A Hf atom (in C4H12HfN2; bonded to 2 N, and to 4 O of the surface) of the adsorbed product of the step O-H* + O-Hf(NMe2)3* → (O)2Hf(NMe2)2* + HNMe2 (earlier: Hf(NMe2)4 binds at O-H and loses NMe2 as HNMe2) on a-HfO$_{2}$ functionalized with OH at 6.7 groups/nm² (coverage 0.84 per nm²) was studied in PBEsol ΔSCF on r2SCAN+rVV10 geometries (remark: not checked against measurements; one small patch, and a learned potential made the glass; the product may have lower forms; less sure for a transition metal in a compound), where its Hf 4f7/2 core-level shift referenced to Hf bound to 4 N in gaseous TDMAH equals 0.00 eV.